| compound | system | theory | remark | energy (enthalpy) relative to AcBbA BcCaB stacking [meV per unit cell] | vertical distance between the nearest atomic planes of adjacent layers [angstrom] |
|---|---|---|---|---|---|
| a bilayer of α-In2Se3 (fourfold side down) on α-In2Se3 (fourfold side up) midway between AcBbA BcCaB and AcBbA CaAbC stacking | under a vertical pressure of 0.5 GPa, sites lettered from the bottom, anions in capitals | r2SCAN+rVV10 | not checked against measurements; a layer's own planes slip at some shifts, so it may keep its form only by symmetry | 25.90 | 3.167 |